First-principles data

r²SCAN+rVV10 gives a Ni atom (in C10H10Ni; bonded to 8 C) of reacted NiCp2 (turned into C11H13Ni (with CH3 from the slab, on Si)) on α-cristobalite SiO2(101) with 2.4 OSiMe3 and 2.4 OH per nm² (coverage 0.61 per nm²) (remark: one of several forms of this termination; other products may be lower) a distance from Ni to its nearest bonded C neighbour of 1.88 Å, a Ni-C bond length (max) of 2.13 Å and a z coordinate relative to the highest non-hydrogen atom of the slab without adsorbate of 0.6 Å.